DFT results

PET-MAD-S 1.6 (machine-learned potential) gives the (010) surface plane of SnGe3 (Imm2) (film thickness: 13.7 Å, termination: H) a γ (relative to bulk and molecular H2) of 0.369 J m⁻². PBEsol+D3(BJ) gives the (100) surface plane of SnGe (P2_1) (film thickness: 12.6 Å, termination: H) (remark: doubtful: it includes the strain energy of another functional's geometry) a γ (relative to bulk and molecular H2) of 0.768 J m⁻². optB88-vdW gives the (100) surface plane of Sn2GeSi (Ama2) (film thickness: 8.5 Å, termination: H) (remark: doubtful: it includes the strain energy of another functional's geometry) a γ (relative to bulk and molecular H2) of 0.276 J m⁻². DFT (PBEsol) gives the (100) surface plane of SnGe2 (Imma) (film thickness: 8.4 Å, termination: H) a γ (relative to bulk and molecular H2) of 0.322 J m⁻².